Computed values

We ran RPBE on C2H2 on the 0.25 ML hcp-O (2×2) precovered Ru(0001) surface (coverage 0.99 per nm², intact) and found that its shortest bond from adsorbate C to surface Ru is 2.05 Å.